DFT results

Compound & Space group & System & Theory & Remark & Result \\
\hline
AlCl₂* → AlCl* + Cl* on θ-CuAl₂(101) (Al/Cu-terminated) & - & - & optB88-vdW//rev-vdW-DF2 & this method puts whole depositions too far uphill & reaction energy (each species adsorbed separately) 0.01 eV \\
bulk InSb (F-43m) in which 6.25% of the indium sites are occupied by beryllium (impurity density 9.0×10²⁰ cm⁻³) & - & periodically repeated neutral impurity, at the pure host's r2SCAN+rVV10 lattice constants, SOC not included & TASK on r2SCAN geometries & the same calculation in HSE06 missed its lab check & computed change in the band gap (undoped host with as many holes in jellium) 0.007 eV; rise of the absorption edge (undoped host with as many holes in jellium) 0.629 eV; optical effective mass (undoped host with as many holes in jellium) 0.390 m_e; unscreened plasma energy (undoped host with as many holes in jellium) 1.79 eV \\
the gas-phase ion-pair formation e⁻ + MnCp(CO)(PH3) → MnCp(CO)⁻ + PH3⁺ + e⁻ & - & - & B2GP-PLYP-D3(BJ)//ωB97X-D3(BJ) & not checked against measurements; a ground state's spin is unsure; spin-contaminated & thermochemical threshold energy at 0 K 10.02 eV \\
reaction Ti(CH3)2Cp2* → Ti(CH2)(CH3)Cp2* + H* on N/Ti-terminated TiN(100) & - & - & rev-vdW-DF2 & this method puts whole depositions too far uphill & reaction energy (each species adsorbed separately) 0.97 eV \\
AlF₃ & - & fluorine recoil atom, 176-atom α-AlF₃ supercell at 0 K, 2-fold Al-coordinated recoil atom, kicked ≈3° from a bond, back away from the neighbour, 29° to the nearest bond, 57° off the c axis, b = 0.8 Å for the F atom 5.0 Å ahead, one trajectory, T_recoil = 39.1 eV & r2SCAN molecular dynamics & - & kinetic energy of the struck atom (at 342.76 fs) 0.02 eV \\
interstitial Fe inside the layer of free-standing monolayer InSe & - & - & r2SCAN+rVV10 & the same atoms are lower as another defect; not checked against measurements & formation energy when neutral (from bcc Fe) 2.27 eV \\
CFO* dissociation to CF* + O* at the (100) surface of iridium & - & - & r2SCAN+rVV10//rev-vdW-DF2 & the same calculation in rev-vdW-DF2 missed its lab check & activation barrier from the adsorbed reactant 0.78 eV \\
cubic AlRh & Pm3̄m & bromine trapped by the rhodium vacancy, 8 Al and 6 Rh around Br, counting Rh vacancy formation relative to pure Rh, Br supplied by HBr with loss of H₂ & PBEsol on rescaled r2SCAN geometries & not checked against measurements & solution energy (without zero-point energy) 5.85 eV; solution energy (with zero-point energy from r2SCAN) 5.84 eV \\
amorphous In-Zn oxide (In:Zn = 1:3) & - & Zn atom (bonded to 4 O; 3.49 Å from the defect) at an O vacancy (charge +2; the missing O was bonded to 2 In and 1 Zn; nearest metals In at 2.4 Å, In at 2.4 Å, Zn at 2.7 Å, Zn at 3.0 Å and Zn at 3.4 Å) & r²SCAN & such values missed their lab check; a learned potential made the glass & quadrupole coupling C_Q of ⁶⁷Zn -22.0 MHz; field-gradient asymmetry η 0.30 \\
an extra F atom in amorphous Ta4N & - & mean over cells, no tunneling & r2SCAN + harmonic transition-state theory & not checked against measurements; a most stable site has a host atom moved to another place, and a lower one may have been missed; for H in metallic glasses such barriers are mostly above the measured ones; a learned potential made the glass; may be off by several orders of magnitude & log10 of the diffusivity in m²/s (25 °C) -43.5; log10 of the diffusivity in m²/s (100 °C) -36.1; log10 of the diffusivity in m²/s (400 °C) -23.1 \\
CuCl (110) surface & - & reaction Cu* + Cl* + 2 PEt3(g) → Cu vacancy + CuCl(PEt3)2(g) at a top Cu atom (originally bonded to 3 Cl), surface unit cell of 1.60 nm² & RPBE//r2SCAN+rVV10 & not checked against measurements; the whole slab distorted, so it may not be the real surface & overall reaction energy per atom removed -0.95 eV \\
amorphous InGaO_x (In/Ga = 1/2) & - & O atom (bonded to 1 In and 2 Ga; 2.86 Å from the defect) at interstitial H (charge -1; as H on metal; nearest metals Ga at 1.6 Å, Ga at 2.2 Å, Ga at 2.6 Å, In at 2.8 Å and Ga at 3.1 Å) & LAK on r2SCAN geometries & such values missed their lab check; a learned potential made the glass; usually not the lowest form at this charge & quadrupole coupling C_Q of ¹⁷O 3.94 MHz \\
hexagonal NbN & P6̄m2 & In impurity, chemical potentials bounded by the elemental phases or spontaneous vacancy formation, competing compounds not considered & RPBE on r2SCAN geometries & not checked against measurements & equilibrium activation energy of diffusion as an interstitial, from its most stable site (Nb-rich) 11.32 eV; equilibrium activation energy of diffusion as an interstitial, from its most stable site (N-rich) 13.23 eV \\
first transition state in the aqueous cleavage of the Si-H bond of SiH(SiH3)2-H (a cluster model of silicon) by HF & - & 2 further explicit waters, etchant at 1 mol/L, associative path; at this point: Si-F forms and 2 H transfers & ωB97M-V/SMD//B3LYP-D4 & - & Si-H Wiberg bond order (bond to the leaving group) 0.91; intrinsic atomic orbital charge on the central Si 0.57 e; intrinsic atomic orbital charge on the leaving H -0.17 e; Si-F Wiberg bond order (forming bond) 0.34 \\
amorphous In-Zn oxide (In:Zn = 2:1) & - & O atom (bonded to 1 In and 3 Zn; 3.19 Å from the defect) at an O vacancy (charge +2; the missing O was bonded to 4 In; nearest metals In at 2.3 Å, In at 2.4 Å, In at 2.5 Å, In at 2.8 Å and Zn at 3.4 Å) & r²SCAN & not checked against measurements; a learned potential made the glass; without the cell's charged background, about 0.2 eV higher per unit of positive charge; with the core hole its sign may differ & initial-state O 1s binding-energy shift (relative to its element's mean in the defect-free film) 0.39 eV; initial-state O 1s binding-energy shift (relative to the same atom without the defect) 0.21 eV \\
a Si dangling bond (backed by two Si and one Ge) with N in place of the Si near the interface of HfO2/SiO2 on Si0.5Ge0.5(001) strained to Si & - & 0.6 Å into the Si0.5Ge0.5 from interface 1, the upper (001) face of Si0.5Ge0.5 against SiO2 & HSE & one site in one model & net spin moment (charge state -2) 0.00 μB; length of the N atom's shortest bond, to Si (charge state -2) 1.673 Å; intrinsic atomic orbital (IAO) charge of the N atom (charge state -2) -1.10 e \\
amorphous Ga-Zn oxide (Ga:Zn = 1:1) & - & O atom (of a hydroxyl; neighbours Ga at 1.88 Å (which has 4 O), Zn at 1.94 Å (4 O); H at 0.981 Å; 0.98 Å from the defect) at interstitial H (charge +1; as a hydroxyl; nearest metals Zn at 2.3 Å, Zn at 2.3 Å, Ga at 2.4 Å, Zn at 2.5 Å and Ga at 3.0 Å) & r²SCAN & not checked against measurements; a learned potential made the glass; without the cell's charged background, about 0.2 eV higher per unit of positive charge; with the core hole its sign may differ & initial-state O 1s binding-energy shift (relative to its element's mean in the defect-free film) 0.97 eV; initial-state O 1s binding-energy shift (relative to the same atom without the defect) 1.30 eV \\
wurtzite AlN & - & Pt_Al defect, defect conc. 1E20/cm3, q = +1, 2 unpaired e⁻, directional avg., excl. free-carrier scattering & r2SCAN + T-matrix and Boltzmann transport & this method missed its lab check on dopants that give free carriers; the defect's scattering is probably a little low; leaves out scattering by the defect's spin or reorientation & lattice thermal conductivity at 300 K (free paths limited by boundaries to 20 nm) 28.0 W/(m K); lattice thermal conductivity at 300 K (free paths limited by boundaries to 100 nm) 56.5 W/(m K); lattice thermal conductivity at 300 K (free paths limited by boundaries to 1000 nm) 82.5 W/(m K) \\
pristine Pd(111) & - & surface Pd atom (bonded to 9 Pd, and to Hf of the adsorbate; level with the adsorbate-free surface's top heavy atom; one of 3 alike) beside intact adsorbed HfCl4, adsorbed at a surface density of 0.95 × 10¹⁴ per cm² & PBEsol ΔSCF on r2SCAN+rVV10 geometries & its lab check passed, but had no case like this & core-level Pd 3d5/2 binding energy (from the Fermi level, calibrated to one measured line) 335.20 eV; core-level Pd 3d5/2 binding-energy shift (relative to the substrate's own line) 0.12 eV \\
reaction intermediate for cleavage of the Y–O bond in YCl₂(H₂O)-OY(OH)₂(H₂O) (Y₂O₃ cluster model) by HCl in aqueous solution & - & 3 further explicit waters, etchant at 1 mol/L, its parts already together, a path on which the metal first binds the new group; at this point: with the bond whole and a new group other than water on the metal & B3LYP-D4/C-PCM & - & Y-O distance (bond to the leaving group) 2.280 Å \\
alpha-Al2O3 & R-3c & Y on Al's site next to a vacancy of O, charge -1, spin 1/2, about C1 symmetry, nucleus: O with 4 Al at 1.84 to 2.07 Å, 3.19 Å from the atom with the most spin & HSE & - & net p spin on the atom (in its PAW sphere) 0.027 electrons \\
orthorhombic Ni₂Si & Pnma & Ar hopping between interstitial positions, in its stable configuration Ar displaces Si and occupies its site, at the highest-energy transition state for 3D diffusion, Ar coordinated by 4 Ni and 2 Si, host Si off its regular sites & r²SCAN & - & Bader charge of Ar -0.28 e; Bader volume of Ar 12.9 Å³ \\
(101)-oriented α-cristobalite SiO₂ with 4.9 single surface silanol groups per square nanometer & - & etch step (*CH2)(*O)2SiF + H(g) → (*CH2)(*O)SiHF + *O• (H• breaking the Si-O back bond, from the Si side; CH2 in place of one of the site's O neighbours), 1.63 nm² supercell & r2SCAN+rVV10 & this method missed its lab check on barriers; a lower path may exist; semilocal DFT tends to lower or remove radicals' barriers; the saddle may be that of another motion & activation barrier (from the adsorbed state) 2.10 eV; transition-state energy (relative to the separated reactants) 2.01 eV; reverse barrier 0.05 eV; overall barrier (largest rise from any state to a later one) 2.10 eV \\
amorphous In-Ga-Zn oxide (In:Ga:Zn = 4:1:1) & - & In atom (neighbours O at 2.12, 2.15, 2.17, 2.26 and 2.30 Å; nearest metal Ga at 3.23 Å; 1.9 Å from the defect) at an O vacancy with one H 2.0 Å away (charge 0; as H on metal; the missing O was bonded to 3 In and 1 Zn; the metals nearest to the vacant site are In at 1.9 Å, Ga at 1.9 Å, In at 2.5 Å, In at 3.0 Å and Zn at 3.0 Å) & LAK on r2SCAN geometries & not checked against measurements; a learned potential made the glass; the structure isn't a minimum in HSE06; it may ionize in a larger cell; the isotropic part lacks core polarization; this form is never the stable one in HSE06 & isotropic ¹¹⁵In hyperfine coupling 1150 MHz; principal ¹¹⁵In hyperfine value (smallest in size) 1095 MHz; principal ¹¹⁵In hyperfine value (middle in size) 1100 MHz; principal ¹¹⁵In hyperfine value (largest in size) 1256 MHz \\
prereaction complex for gas-phase formation of Ta(OH)₂F₃ and HF from Ta(OH)F₄ and H₂O by protonolysis & - & spin singlet & ωB97X-D3(BJ) & - & H-F distance (bond that the reaction forms) 2.50 Å; H-F Mayer bond order (bond that the reaction forms) 0.00 \\
reaction [Sn(C₃H₂O₄)(OH)₂(H₂O)₂] + C₃H₄O₄ ⇌ [Sn(C₃H₂O₄)₂(H₂O)₂] + 2 H₂O in aqueous solution & - & ligand, in any protonation state: malonate & PBE0-D3(BJ)/SMD//B3LYP-D4 with 12 explicit outer waters & not checked against measurements, and ωB97M-V/SMD's mean absolute error on binding constants is 2.5 log units & log10 of the equilibrium constant at 25 °C 2.5 \\
Cu₂O(111) (clean surface) & - & etch step CF4(g) → CF3 (near the surface, with no covalent bond to it) + F (on 1 Cu), with the surface's Cu-Cu and Cu-Cu formed (CF4 breaking its C-F bond), 1.24 nm² supercell & rev-vdW-DF2//r2SCAN+rVV10 & not checked against measurements; the surface is metastable, as it has a lower form & adsorption energy before reaction (negative if bound) -0.15 eV; reaction energy (from the separated reactants to the product) 1.46 eV \\
zinc-blende ZnSe & F-43m & Sc on Zn's site, in the growth that favours it most, with chemical potentials relative to the elements of -2.38 eV for Sc and 0 eV for Zn & r2SCAN with HSE06 band edges & not checked against measurements & formation energy with Fermi level at valence band top (charge +1) -0.57 eV; formation energy with Fermi level at valence band top (charge -1) 4.79 eV; formation energy with Fermi level in mid gap 0.64 eV \\
molybdenum substituting for cobalt at the Σ5 (310)[001] symmetric tilt grain boundary in fluorite CoSi₂ & - & segregation site: most open Co, boundary area per solute atom = 0.89 nm² & r²SCAN & not checked against measurements; it has split into two defects; the solute relaxes over 1 Å off that site & segregation energy from its most stable form, off the lattice sites beside an empty Co site, in bulk CoSi2 (negative if bound) -2.52 eV \\
pristine Al(111) & - & ordered monolayer of the phosphonic acid C10H6F17O3P (R-PO(OH)2 → RPO3H* + ½ H2, R = 1H,1H,2H,2H-perfluorodecyl), 2.9 molecules/nm², 1 per cell & BEEF-vdW on rev-vdW-DF2 geometries & not checked against measurements; a thicker slab binds a little more weakly & reaction energy per molecule (from the uncoated surface and the gas, negative if favourable) -3.04 eV \\
NbAl3 & I4/mmm & Pd on Al's site, the lowest of the inequivalent sites, rich limits set by the pure elements or spontaneous vacancies, ignoring other compounds & r²SCAN & not checked against measurements & solution energy (Nb-rich, Pd from bulk Pd) -0.65 eV; solution energy (Al-rich, Pd from bulk Pd) -0.01 eV \\
F-covered monoclinic HfO₂(1̄11), 18.3 F atoms/nm² & - & reaction Hf* + CH3CN(g) → Hf(CH3CN)* at a top Hf atom (originally bonded to 6 F; already out on the surface, 6.3 Å from its lattice site), after surface restructuring, in a cell of 1.31 nm² & rev-vdW-DF2//r2SCAN+rVV10 & not checked against measurements; the surface has many rebuilt forms, and lower ones may exist; the surface is metastable, as it has a lower form & reaction energy of the ligand's uptake -0.96 eV \\